compound & method & result \\
\hline
Al(C$_{2}$H$_{5}$)$_{2}$I on η2-CuAl(001), Al/Cu termination, axes chosen so that b < c < a & rev-vdW-DF2 & shortest bond from adsorbate Al to surface Cu 2.38 Å; shortest bond from adsorbate Al to surface Al 2.70 Å; shortest bond from adsorbate C to surface Al 2.24 Å; shortest bond from adsorbate I to surface Al 2.78 Å; longest Al-C bond length within the adsorbate 2.16 Å; longest C-C bond length within the adsorbate 1.54 Å \\
AlH(N(CH3)2)2 adsorbed on Al/Cu-terminated θ-CuAl2(101) & rev-vdW-DF2 & shortest bond from adsorbate Al to surface Cu 2.42 Å; shortest bond from adsorbate Al to surface Al 2.85 Å; shortest bond from adsorbate N to surface Al 1.98 Å; longest Al-N bond length within the adsorbate 2.01 Å; longest C-N bond length within the adsorbate 1.49 Å; Al-H bond length within the adsorbate 1.60 Å \\